DFT results

Q: What does RPBE//r2SCAN+rVV10 give for a neutral O atom on As's site in clean GaAs(111)B-2×2 (1.66 nm² cell) (remark: r2SCAN+rVV10 missed its lab check; includes a rearrangement of the surface)?
A: The segregation energy from the fifth atomic layer to a threefold top-layer site (negative if favourable) is -0.68 eV and the segregation energy from the fifth to the third atomic layer (negative if favorable) is -0.23 eV.